Computed values

Measurements on Cu2ZnGeS4 (I-42m) find a density of 4.354 g/cm³ (stannite, 300 K, X-ray) and a = 5.342 Å (reported as stannite, Cu/Zn disorder likely, X-ray diffraction). Within r²SCAN, stannite Cu₂ZnGeS₄ is found to have a theoretical density of 4.408 g/cc, a ⟨d_NN⟩ of 2.274 angstrom, a unit-cell edge length a of 5.281 angstrom, a c of 10.62 angstrom and a S–neighbour distance averaged over the 4 closest atoms of 2.292 angstrom.
LiScTe₂ (R3̄m) was studied in M06, where its calculated band gap E_g equals 1.92 eV.
BaSrOsH6 (F-43m) was studied in PBEsol, where its formation energy from the elements equals -0.60 eV/atom.
Ca₂LaTaSe₆ (R3̄) was studied in PBEsol (remark: without LO-TO splitting), where its ω_max(Γ) equals 236 cm-1.
Within BEEF-vdW, ordered Sn₀.₂₅Ge₀.₇₅S₂ (C2/m) is found to have a formation energy from the elements of -0.27 eV/atom.
In2Ga4PAs5 (Pmm2) (-3.6% uniaxial strain along [001], other dimensions held) was studied in SevenNet-l3i5+D3(BJ) (machine-learned potential), where its energy relative to the unstrained structure equals 8.721 meV atom⁻¹ and its σ (uniaxial, tension positive) equals -3.219 GPa.
TaV₄ (I4/m) was studied in r²SCAN, where its theoretical density equals 8.941 g/cc, its ⟨d_NN⟩ equals 2.605 angstrom, its unit-cell edge length a equals 6.837 angstrom, its c equals 3.057 angstrom and its V–neighbour distance averaged over the 8 closest atoms equals 2.632 angstrom.
diamond (C) (-1.5% [110] uniaxial strain, lateral dimensions fixed) was studied in PBEsol, where its energy relative to the unstrained structure equals 5.806 meV atom⁻¹ and its σ (uniaxial, tension positive) equals -18.65 GPa.
Within r2SCAN+SOC, Mg₄IrPtAl₂ (P6̄m2) is found to have a formation energy from the elements of -0.65 eV/atom.
Within r²SCAN, CsLi₂RhCl₆ (R3̄) (remark: doubtful) is found to have a directional harmonic mean hole mass ⟨1/m_h*⟩⁻¹ of 3.744 m_e.
Experimentally, AlB2 (P6/mmm) has a Young's modulus of 412 GPa. Within LDA, AlB2 (P6/mmm) is found to have an electronic density of states near the Fermi level (within about 0.2 eV) of 0.121 states/eV per atom, an isotropic shear modulus μ (Hill approximation) of 146.7 GPa, a Young's modulus E in the Hill approximation of 353.6 GPa, a C11 of 605.3 GPa, a C12 of 90.39 GPa and a C13 of 6.28 GPa.
Within PBEsol, Ba₂SrHf₂O₇ (I4/mmm) (remark: doubtful) is found to have a directional harmonic mean hole mass ⟨1/m_h*⟩⁻¹ of 1.553 m_e.
Within LDA, Ta2WSnS8 (P3m1) is found to have a volume of 18.4 Å^3/atom.
Within PBEsol, ordered Mg₀.₅Cd₀.₂₅Zn₀.₂₅O (P4̄m2) is found to have a conduction-band effective mass of 0.24 m_e.
Within r²SCAN, AgLiZnTe2 (P3m1) is found to have a lowest zone-center optical phonon frequency (negative if imaginary) of 34.40 cm-1.
ordered Pb₂Ge₁.₅Si₁.₅ (Imm2) (in the unit cell of Sn₄Ge₃Si₃) was studied in HSE06, where its electronic density of states near the Fermi level (within about 0.2 eV) equals 0.105 states/eV per atom.
ZrPtNi₄ (F4̄3m) (at a pressure of 5 GPa) was studied in r²SCAN, where its unit-cell edge length a equals 6.677 angstrom, its theoretical density equals 11.63 g/cc, its ⟨d_NN⟩ equals 2.485 angstrom, its min. Pt–1NN distance equals 2.766 angstrom, its distance from platinum to the furthest atom in its first coordination sphere equals 2.891 angstrom and its relative volume variation equals -2.130 %.
Within PBEsol, KIBr₂ (R3̄m) is found to have a C44 of 6.27 GPa.
Be₃CdSe₂Te₂ (C2) was studied in SevenNet-0 (machine-learned potential), where its volume equals 22.7 Å^3/atom.
Within HSE06, ordered Mg₀.₂Cd₀.₈Se₀.₄Te₀.₆ (R3m) (at a pressure of 2 GPa) is found to have a relative volume variation of -4.197 %.
ordered Ga₀.₇₅Al₀.₂₅P₀.₂₅As₀.₇₅ (R3m) (at a pressure of 4 GPa) was studied in HSE06, where its calculated minimum direct energy gap equals 2.102 eV.
ordered TiRhAs₀.₅P₀.₅ (P4̄m2) was studied in r2SCAN+D3(BJ) (remark: without LO-TO splitting), where its ω_max(Γ) equals 334 cm-1.
Within PBEsol, MgZnO2 (R3m) (-2% biaxial strain in the (0001) plane) (remark: doubtful) is found to have a directional harmonic mean hole mass ⟨1/m_h*⟩⁻¹ of 0.737 m_e.
CuFe₂IO₆ (R3) was studied in HISS, where its lowest zone-center optical phonon frequency (negative if imaginary) equals 50.89 cm-1.